Calculated properties

formula; space group; system; theory; remark; result
LiCaAgAl; F-43m; at 2.5 GPa; PBEsol; -; average volume per atom 18 Å^3/atom
MoFe2Al; I4/mmm; -; PBE; -; "average DOS within approximately ±0.4 eV of the Fermi level 0.669 states/eV per atom; highest spin moment of any atom 1.275 μB"
CdI2-type MgBr2; -; (0001) in-plane biaxial strain of +0.5%; LDA; -; average volume per atom 25 Å^3/atom
La2FeCoSi2; P-4m2; (001) in-plane biaxial strain of -1.5%; PET-OMat-S (machine-learned potential); -; "E_strain 6.369 meV/atom; average in-plane stress (σ_xx + σ_yy)/2 (tensile > 0) -3.509 GPa"
Sn4PtSe10; P-3m1; ε_[11-20] = +2%, uniaxial; vdW-DF-cx; -; average DOS within approximately ±0.4 eV of the Fermi level 0.114 states/eV per atom
Pb2ZrTiO6; I4mm; (001) in-plane biaxial strain of -0.8%; PBE; -; average volume per atom 14 Å^3/atom
B6N3AsP2; Cm; +3% biaxial strain in the (001) plane; PBEsol; -; average volume per atom 9 Å^3/atom
Ru2PtPdSi4; Pm; -; PW91; doubtful: it includes the strain energy of another functional's geometry; heat of formation -0.6 eV/atom